{"compound": "amorphous phase of In-Ga-Zn-O with 1:1:2 cation stoichiometry", "system": "O atom (bonded to 2 In and 2 Zn at 2.02 to 2.21 Å), pristine, quenched model 6", "method": "r²SCAN with semicore states", "remark": "such values missed their lab check; a learned potential made the glass", "quadrupole coupling C_Q of ¹⁷O [MHz]": -3.48}
{"compound": "dangling bond on a silicon atom with two Si and one O nearest neighbors, in the vicinity of the HfO2/Si(001) interface", "system": "0.6 Å into the Si from interface 2, the lower (001) face of Si against HfO2, total charge 0, reaction: Si-H + H′2 → Si-H′ + HH′", "method": "DFT (r2SCAN)", "remark": "one path at one site in one model; the reactants have a lower arrangement; the same calculation in HSE06 missed its lab check", "energy of the initial state relative to the neutral passivated site alone and H2 in the gas [eV]": 0.50}
{"compound": "an O vacancy near the interface of SiO2 on Si0.5Ge0.5(001) strained to Si", "system": "0.7 Å into the amorphous SiO2 from interface 2, at a site bonded to 2 Si", "method": "hybrid DFT (HSE06)", "remark": "one site in one model", "net spin moment (charge state +1) [μB]": 1, "shortest distance across the vacancy, Si-Si (charge state +1) [Å]": 4.27, "largest Hirshfeld spin of one atom, on Si (charge state +1) [μB]": 0.56}
{"compound": "diamond cubic Si", "space_group": "Fd-3m", "system": "N on Si's site, charge -1, C3v symmetry, local vibrational mode: the only one, 2-fold degenerate", "method": "DFT (r2SCAN)", "isotope shift of the harmonic wavenumber (¹⁵N in place of ¹⁴N at the defect's N) [cm-1]": -17.9}
{"compound": "cobalt aluminide (CoAl)", "space_group": "Pm-3m", "system": "freestanding (110) thin film (t = 0.8 nm), 4 atomic layers thick, top surface covered by an ordered oxygen overlayer at 8.9 atoms nm⁻²", "method": "DFT-PBEsol", "height of O above the film's highest atom [Å]": 0.86, "shortest distance from adsorbed O to Al [Å]": 1.80, "shortest distance from adsorbed O to Co [Å]": 1.88}
{"compound": "initially bare wurtzite ZnO(10-10), after replacing 6.0 O per nm² by 2 Cl each", "system": "removal of one surface atom as ZnCl2(g), 1.34 nm² cell", "method": "RPBE//r²SCAN+rVV10", "remark": "not checked against measurements; an upper bound", "removal energy (at the easiest site found, with any ligands taken from the surface) [eV]": 1.11}
{"compound": "Pca2_1 HfO2 (001) slab in vacuum (6 cation layers)", "system": "polar axis c, with 2 × (O added as a peroxide) on each face per 26 Å² cell, faces named by its polarization as cut", "method": "r²SCAN+rVV10", "remark": "not checked against measurements; the film left that phase as it relaxed, and what it became depends on the search; rough, as the bare film leaves this phase", "energy change from the bare film (per O added as a peroxide, taking up O2, negative if favorable) [eV]": 0.261}
{"compound": "regular Si-Si bond with added H near the interface of Si4O5N2 on Si(001)", "system": "1.0 Å deep in Si, measured from interface 1", "method": "hybrid DFT (HSE06)", "remark": "one site in one model; the defect moves or rebonds away from this site; not checked against measurements", "binding energy (positive if bound) relative to a free H atom (charge 0 before and after) [eV]": 1.43, "binding energy (positive if bound) relative to a free H atom (Fermi level at the CBM of Si) [eV]": 1.43}
{"compound": "sphalerite-type GaN with Y occupying 16.7% of the cation sublattice", "system": "stress-free, Ga40Y8N48 SQS supercell, one configuration", "method": "DFT (LDA)", "remark": "not checked against measurements", "lattice constant a [Å]": 4.575}
{"compound": "elementary step SiHOC(CH3)(CHC(CH3)(O))(ads) → acac(ads) + SiH(ads) on the Ir(111) surface", "system": "acac: acetylacetonate", "method": "harmonic transition-state theory on optB88-vdW//rev-vdW-DF2", "remark": "the same calculation in rev-vdW-DF2 missed its lab check on barriers", "log10 of the forward rate constant in s⁻¹ (200 °C)": 5.7, "log10 of the forward rate constant in s⁻¹ (300 °C)": 6.9, "log10 of the forward rate constant in s⁻¹ (400 °C)": 7.8, "log10 of the backward rate constant in s⁻¹ (300 °C, per site at unit coverages)": 9.5}
{"compound": "β-silicon nitride", "space_group": "P63/m", "system": "(V_N–V_Si) defect complex, charge +1, spin 1, on the N site with 3 Si at a mean 1.73 Å, about C1 symmetry, nucleus: N with 3 Si at 1.70 to 1.74 Å, 4.83 Å from the atom with the most spin, mean of 2 alike", "method": "hybrid DFT (HSE06)", "net p spin on the atom (in its PAW sphere) [electrons]": 0.033}
{"compound": "amorphous Ga2O3", "system": "H atom (neighbours Ga at 1.75 Å (which has 4 O), Ga at 1.78 Å (4 O); nearest O at 2.38 and 2.69 Å) at an O vacancy holding one H (charge 0; as H on metal; the missing O was bonded to 3 Ga; nearest metals Ga at 1.9 Å, Ga at 2.0 Å, Ga at 3.0 Å, Ga at 3.0 Å and Ga at 3.0 Å)", "method": "HSE06 on r²SCAN geometries", "remark": "not checked against measurements; a learned potential made the glass; this form is never the stable one in HSE06", "isotropic ¹H hyperfine coupling [MHz]": 11.7, "principal ¹H hyperfine value (smallest in size) [MHz]": 8.7, "principal ¹H hyperfine value (middle in size) [MHz]": 9.1, "principal ¹H hyperfine value (largest in size) [MHz]": 17.4}